{"compound": "a-InGaZnO (In:Ga:Zn = 2:1:3)", "system": "O atom (bonded to 1 In, 1 Ga and 1 Zn; 3.04 Å from the defect) at interstitial H (charge -1; as a hydroxyl; nearest metals Zn at 2.4 Å, Zn at 2.5 Å, In at 2.6 Å, In at 2.6 Å and In at 2.7 Å)", "method": "r2SCAN", "remark": "not checked against measurements; a learned potential made the glass; metals trap two of the electrons, and in HSE06 such forms are almost never as stable as charge +1; includes a lasting rearrangement of the glass; without the cell's charged background, about 0.2 eV higher per unit of positive charge; with the core hole its sign may differ", "ΔEB(O 1s, initial state) with respect to the pristine-film O average [eV]": 0.06, "O 1s binding energy shift in the initial-state approximation, relative to the same atom without the defect [eV]": -0.13}
{"compound": "amorphous In-Ga-Zn oxide (In:Ga:Zn = 3:1:1)", "system": "O atom (bonded to 3 In and 1 Zn; 3.89 Å from the defect) at interstitial H (charge -1; as H on metal; nearest metals In at 1.8 Å, In at 2.2 Å, Ga at 2.6 Å, In at 2.8 Å and In at 3.4 Å)", "method": "r2SCAN", "remark": "not checked against measurements; a learned potential made the glass; usually not the lowest form at this charge; includes a lasting rearrangement of the glass; without the cell's charged background, about 0.2 eV higher per unit of positive charge; with the core hole its sign may differ", "ΔEB(O 1s, initial state) with respect to the pristine-film O average [eV]": -0.54, "O 1s binding energy shift in the initial-state approximation, relative to the same atom without the defect [eV]": -0.12}
{"compound": "amorphous indium gallium oxide with an atomic In:Ga ratio of 1:1", "system": "O atom (bonded to 1 In and 2 Ga; 3.38 Å from the defect) at interstitial H (charge +1; as a hydroxyl; nearest metals Ga at 2.5 Å, Ga at 2.6 Å, In at 2.7 Å, In at 3.0 Å and In at 3.0 Å)", "method": "r2SCAN", "remark": "not checked against measurements; a learned potential made the glass; without the cell's charged background, about 0.2 eV higher per unit of positive charge; with the core hole its sign may differ", "ΔEB(O 1s, initial state) with respect to the pristine-film O average [eV]": 0.17, "O 1s binding energy shift in the initial-state approximation, relative to the same atom without the defect [eV]": 0.10}
{"compound": "a-InGaZnO (In:Ga:Zn = 1:3:2)", "system": "O atom (bonded to 1 Ga and 3 Zn; 3.24 Å from the defect) at an O vacancy (charge +2; the missing O was bonded to 1 Ga and 2 Zn; nearest metals Zn at 2.4 Å, Zn at 2.6 Å, Ga at 2.8 Å, Ga at 3.4 Å and Ga at 3.4 Å)", "method": "r2SCAN", "remark": "not checked against measurements; a learned potential made the glass; without the cell's charged background, about 0.2 eV higher per unit of positive charge; with the core hole its sign may differ", "ΔEB(O 1s, initial state) with respect to the pristine-film O average [eV]": 0.52, "O 1s binding energy shift in the initial-state approximation, relative to the same atom without the defect [eV]": -0.03}
{"compound": "amorphous In-Ga-Zn oxide (In:Ga:Zn = 3:2:1)", "system": "O atom (bonded to 1 In, 2 Ga and 1 Zn; to 1 In and 2 Ga without the defect; 2.95 Å from the defect) at an O vacancy holding two H (charge 0; as two H on metals; the missing O was bonded to 2 In and 1 Zn; nearest metals In at 2.0 Å, Zn at 2.3 Å, In at 2.4 Å, Ga at 2.8 Å and Ga at 3.4 Å)", "method": "r2SCAN", "remark": "not checked against measurements; a learned potential made the glass; with the core hole its sign may differ", "ΔEB(O 1s, initial state) with respect to the pristine-film O average [eV]": 0.47, "O 1s binding energy shift in the initial-state approximation, relative to the same atom without the defect [eV]": 0.01}
{"compound": "a-InGaZnO (In:Ga:Zn = 2:1:1)", "system": "O atom (bonded to 2 Ga and 1 Zn; 2.96 Å from the defect) at an O vacancy holding two H (charge +2; as one H on metal and a hydroxyl; the missing O was bonded to 2 Ga and 1 Zn; nearest metals Ga at 1.8 Å, Ga at 1.9 Å, Zn at 2.1 Å, Ga at 2.5 Å and Ga at 3.7 Å)", "method": "r2SCAN", "remark": "not checked against measurements; a learned potential made the glass; without the cell's charged background, about 0.2 eV higher per unit of positive charge; with the core hole its sign may differ", "ΔEB(O 1s, initial state) with respect to the pristine-film O average [eV]": -0.26, "O 1s binding energy shift in the initial-state approximation, relative to the same atom without the defect [eV]": 0.09}
{"compound": "amorphous gallium zinc oxide with an atomic Ga:Zn ratio of 2:1", "system": "O atom (bonded to 3 Ga; to 3 Ga and 1 Zn without the defect; 2.99 Å from the defect) at interstitial H (charge -1; as a hydroxyl; nearest metals Zn at 2.4 Å, Zn at 2.5 Å, Zn at 2.6 Å, Zn at 2.8 Å and Ga at 2.8 Å)", "method": "r2SCAN", "remark": "not checked against measurements; a learned potential made the glass; metals trap two of the electrons, and in HSE06 such forms are almost never as stable as charge +1; includes a lasting rearrangement of the glass; without the cell's charged background, about 0.2 eV higher per unit of positive charge; with the core hole its sign may differ", "ΔEB(O 1s, initial state) with respect to the pristine-film O average [eV]": -0.75, "O 1s binding energy shift in the initial-state approximation, relative to the same atom without the defect [eV]": -0.27}
{"compound": "Ga₂O₃ (amorphous)", "system": "O atom (bonded to 3 Ga; 3.16 Å from the defect) at an O vacancy (charge 0; the missing O was bonded to 2 Ga; nearest metals Ga at 1.3 Å, Ga at 1.6 Å, Ga at 3.0 Å, Ga at 3.5 Å and Ga at 3.7 Å)", "method": "r2SCAN", "remark": "not checked against measurements; a learned potential made the glass; includes a lasting rearrangement of the glass; with the core hole its sign may differ", "ΔEB(O 1s, initial state) with respect to the pristine-film O average [eV]": -0.07, "O 1s binding energy shift in the initial-state approximation, relative to the same atom without the defect [eV]": -0.12}
{"compound": "amorphous indium zinc oxide with an atomic In:Zn ratio of 1:3", "system": "O atom (bonded to 1 In and 3 Zn; 3.45 Å from the defect) at interstitial H (charge -1; as H on metal; nearest metals Zn at 1.7 Å, Zn at 1.7 Å, Zn at 2.6 Å, In at 3.0 Å and Zn at 3.1 Å)", "method": "r2SCAN", "remark": "not checked against measurements; a learned potential made the glass; usually not the lowest form at this charge; includes a lasting rearrangement of the glass; without the cell's charged background, about 0.2 eV higher per unit of positive charge; with the core hole its sign may differ", "ΔEB(O 1s, initial state) with respect to the pristine-film O average [eV]": 0.04, "O 1s binding energy shift in the initial-state approximation, relative to the same atom without the defect [eV]": 0.02}
{"compound": "amorphous indium gallium oxide with an atomic In:Ga ratio of 1:2", "system": "O atom (bonded to 2 In and 2 Ga; 3.71 Å from the defect) at interstitial H (charge +1; as a hydroxyl; nearest metals Ga at 2.4 Å, Ga at 2.4 Å, Ga at 2.7 Å, Ga at 2.8 Å and Ga at 3.0 Å)", "method": "r2SCAN", "remark": "not checked against measurements; a learned potential made the glass; includes a lasting rearrangement of the glass; without the cell's charged background, about 0.2 eV higher per unit of positive charge; with the core hole its sign may differ", "ΔEB(O 1s, initial state) with respect to the pristine-film O average [eV]": 0.04, "O 1s binding energy shift in the initial-state approximation, relative to the same atom without the defect [eV]": 0.16}
{"compound": "a-InGaZnO (In:Ga:Zn = 1:2:1)", "system": "O atom (bonded to 1 In, 1 Ga and 1 Zn; 3.38 Å from the defect) at an O vacancy holding one H (charge +1; as H on metal; the missing O was bonded to 1 In, 1 Ga and 1 Zn; nearest metals Ga at 1.8 Å, In at 2.1 Å, Zn at 2.5 Å, Ga at 2.8 Å and Zn at 3.4 Å)", "method": "r2SCAN", "remark": "not checked against measurements; a learned potential made the glass; without the cell's charged background, about 0.2 eV higher per unit of positive charge; with the core hole its sign may differ", "ΔEB(O 1s, initial state) with respect to the pristine-film O average [eV]": -0.42, "O 1s binding energy shift in the initial-state approximation, relative to the same atom without the defect [eV]": 0.01}
{"compound": "amorphous In-Ga-Zn oxide (In:Ga:Zn = 2:2:1)", "system": "O atom (bonded to 2 In, 1 Ga and 1 Zn; 3.95 Å from the defect) at interstitial H (charge -1; as a hydroxyl; nearest metals Zn at 2.5 Å, Ga at 2.5 Å, In at 2.8 Å, Zn at 2.8 Å and In at 3.0 Å)", "method": "r2SCAN", "remark": "not checked against measurements; a learned potential made the glass; metals trap two of the electrons, and in HSE06 such forms are almost never as stable as charge +1; without the cell's charged background, about 0.2 eV higher per unit of positive charge; with the core hole its sign may differ", "ΔEB(O 1s, initial state) with respect to the pristine-film O average [eV]": -0.13, "O 1s binding energy shift in the initial-state approximation, relative to the same atom without the defect [eV]": 0.14}
{"compound": "amorphous gallium zinc oxide with an atomic Ga:Zn ratio of 1:1", "system": "O atom (bonded to 1 Ga and 3 Zn; 3.51 Å from the defect) at interstitial H (charge +1; as a hydroxyl; nearest metals Ga at 2.3 Å, Zn at 2.3 Å, Ga at 2.4 Å, Ga at 2.6 Å and Zn at 2.8 Å)", "method": "r2SCAN", "remark": "not checked against measurements; a learned potential made the glass; without the cell's charged background, about 0.2 eV higher per unit of positive charge; with the core hole its sign may differ", "ΔEB(O 1s, initial state) with respect to the pristine-film O average [eV]": -0.01, "O 1s binding energy shift in the initial-state approximation, relative to the same atom without the defect [eV]": 0.20}
{"compound": "low-density amorphous InGaZnO₄ (5.24 g/cm³)", "system": "O atom (bonded to 1 In and 3 Zn; to 2 In and 2 Zn without the defect; 3.93 Å from the defect) at an O vacancy (charge +2; the missing O was bonded to 1 In, 1 Ga and 1 Zn; nearest metals In at 2.2 Å, Zn at 2.2 Å, Ga at 2.8 Å, Zn at 3.1 Å and In at 3.5 Å)", "method": "r2SCAN", "remark": "not checked against measurements; a learned potential made the glass; includes a lasting rearrangement of the glass; without the cell's charged background, about 0.2 eV higher per unit of positive charge; with the core hole its sign may differ", "ΔEB(O 1s, initial state) with respect to the pristine-film O average [eV]": -0.27, "O 1s binding energy shift in the initial-state approximation, relative to the same atom without the defect [eV]": -0.14}
{"compound": "amorphous In-Ga-Zn oxide (In:Ga:Zn = 4:2:3)", "system": "O atom (bonded to 2 In and 1 Zn; 3.13 Å from the defect) at an O vacancy (charge 0; the missing O was bonded to 1 In, 1 Ga and 1 Zn; nearest metals Ga at 1.5 Å, In at 1.7 Å, Zn at 2.3 Å, In at 3.2 Å and Zn at 3.4 Å)", "method": "r2SCAN", "remark": "not checked against measurements; a learned potential made the glass; with the core hole its sign may differ", "ΔEB(O 1s, initial state) with respect to the pristine-film O average [eV]": -0.31, "O 1s binding energy shift in the initial-state approximation, relative to the same atom without the defect [eV]": 0.04}
{"compound": "a-InGaZnO (In:Ga:Zn = 10:1:1)", "system": "O atom (bonded to 4 In; 3.72 Å from the defect) at interstitial H (charge -1; as H on metal; nearest metals In at 1.9 Å, In at 2.0 Å, Ga at 2.8 Å, Ga at 3.0 Å and In at 3.1 Å)", "method": "r2SCAN", "remark": "not checked against measurements; a learned potential made the glass; usually not the lowest form at this charge; without the cell's charged background, about 0.2 eV higher per unit of positive charge; with the core hole its sign may differ", "ΔEB(O 1s, initial state) with respect to the pristine-film O average [eV]": -0.40, "O 1s binding energy shift in the initial-state approximation, relative to the same atom without the defect [eV]": -0.19}
{"compound": "a-InGaZnO (In:Ga:Zn = 5:1:3)", "system": "O atom (bonded to 3 In and 1 Zn; 3.14 Å from the defect) at interstitial H (charge -1; as H on metal; nearest metals In at 1.8 Å, In at 2.3 Å, In at 2.4 Å, Zn at 2.7 Å and In at 3.4 Å)", "method": "r2SCAN", "remark": "not checked against measurements; a learned potential made the glass; usually not the lowest form at this charge; includes a lasting rearrangement of the glass; without the cell's charged background, about 0.2 eV higher per unit of positive charge; with the core hole its sign may differ", "ΔEB(O 1s, initial state) with respect to the pristine-film O average [eV]": 0.01, "O 1s binding energy shift in the initial-state approximation, relative to the same atom without the defect [eV]": -0.04}
{"compound": "a-InGaZnO (In:Ga:Zn = 3:1:2)", "system": "O atom (bonded to 3 In; 2.55 Å from the defect) at an O vacancy (charge +2; the missing O was bonded to 3 In; nearest metals In at 2.1 Å, In at 2.2 Å, In at 2.6 Å, In at 2.7 Å and Zn at 3.6 Å)", "method": "r2SCAN", "remark": "not checked against measurements; a learned potential made the glass; without the cell's charged background, about 0.2 eV higher per unit of positive charge; with the core hole its sign may differ", "ΔEB(O 1s, initial state) with respect to the pristine-film O average [eV]": 0.26, "O 1s binding energy shift in the initial-state approximation, relative to the same atom without the defect [eV]": 0.50}
{"compound": "a-InGaZnO (In:Ga:Zn = 2:1:2)", "system": "O atom (bonded to 1 In, 1 Ga and 1 Zn; 1.65 Å from the defect) at interstitial H (charge -1; as a hydroxyl; nearest metals Ga at 2.4 Å, Zn at 2.4 Å, Zn at 2.6 Å, Zn at 2.7 Å and Zn at 2.9 Å)", "method": "r2SCAN", "remark": "not checked against measurements; a learned potential made the glass; metals trap two of the electrons, and in HSE06 such forms are almost never as stable as charge +1; includes a lasting rearrangement of the glass; without the cell's charged background, about 0.2 eV higher per unit of positive charge; with the core hole its sign may differ", "ΔEB(O 1s, initial state) with respect to the pristine-film O average [eV]": -0.24, "O 1s binding energy shift in the initial-state approximation, relative to the same atom without the defect [eV]": 0.19}
{"compound": "a-InGaZnO (In:Ga:Zn = 4:1:1)", "system": "O atom (bonded to 3 In and 1 Ga; 2.70 Å from the defect) at interstitial H (charge -1; as a hydroxyl; nearest metals In at 2.4 Å, In at 2.4 Å, In at 2.5 Å, In at 2.9 Å and Ga at 3.0 Å)", "method": "r2SCAN", "remark": "not checked against measurements; a learned potential made the glass; metals trap two of the electrons, and in HSE06 such forms are almost never as stable as charge +1; includes a lasting rearrangement of the glass; without the cell's charged background, about 0.2 eV higher per unit of positive charge; with the core hole its sign may differ", "ΔEB(O 1s, initial state) with respect to the pristine-film O average [eV]": 0.12, "O 1s binding energy shift in the initial-state approximation, relative to the same atom without the defect [eV]": -0.04}
{"compound": "a-InGaZnO (In:Ga:Zn = 1:3:6)", "system": "O atom (bonded to 1 In and 2 Zn; 3.65 Å from the defect) at an O vacancy (charge +2; the missing O was bonded to 2 In, 1 Ga and 1 Zn; nearest metals In at 2.0 Å, Zn at 2.2 Å, Ga at 2.3 Å, In at 2.7 Å and Zn at 3.3 Å)", "method": "r2SCAN", "remark": "not checked against measurements; a learned potential made the glass; includes a lasting rearrangement of the glass; without the cell's charged background, about 0.2 eV higher per unit of positive charge; with the core hole its sign may differ", "ΔEB(O 1s, initial state) with respect to the pristine-film O average [eV]": -0.46, "O 1s binding energy shift in the initial-state approximation, relative to the same atom without the defect [eV]": -0.02}
{"compound": "a-InGaZnO (In:Ga:Zn = 1:1:2)", "system": "O atom (bonded to 3 In and 1 Zn; 3.98 Å from the defect) at interstitial H (charge +1; as a hydroxyl; nearest metals Zn at 2.5 Å, Zn at 2.6 Å, In at 2.8 Å, Zn at 2.8 Å and Zn at 2.9 Å)", "method": "r2SCAN", "remark": "not checked against measurements; a learned potential made the glass; without the cell's charged background, about 0.2 eV higher per unit of positive charge; with the core hole its sign may differ", "ΔEB(O 1s, initial state) with respect to the pristine-film O average [eV]": 0.01, "O 1s binding energy shift in the initial-state approximation, relative to the same atom without the defect [eV]": 0.24}
{"compound": "amorphous In-Zn oxide (In:Zn = 5:1)", "system": "O atom (bonded to 4 In; 2.82 Å from the defect) at interstitial H (charge +1; as a hydroxyl; nearest metals In at 2.5 Å, In at 2.6 Å, In at 2.7 Å, In at 2.9 Å and In at 3.0 Å)", "method": "r2SCAN", "remark": "not checked against measurements; a learned potential made the glass; without the cell's charged background, about 0.2 eV higher per unit of positive charge; with the core hole its sign may differ", "ΔEB(O 1s, initial state) with respect to the pristine-film O average [eV]": 0.18, "O 1s binding energy shift in the initial-state approximation, relative to the same atom without the defect [eV]": -0.04}
{"compound": "In₂O₃ (amorphous)", "system": "O atom (bonded to 4 In; 2.92 Å from the defect) at an O vacancy holding one H (charge +1; as H on metal; the missing O was bonded to 3 In; nearest metals In at 1.9 Å, In at 2.0 Å, In at 2.9 Å, In at 3.6 Å and In at 3.7 Å)", "method": "r2SCAN", "remark": "not checked against measurements; a learned potential made the glass; without the cell's charged background, about 0.2 eV higher per unit of positive charge; with the core hole its sign may differ", "ΔEB(O 1s, initial state) with respect to the pristine-film O average [eV]": 0.04, "O 1s binding energy shift in the initial-state approximation, relative to the same atom without the defect [eV]": 0.08}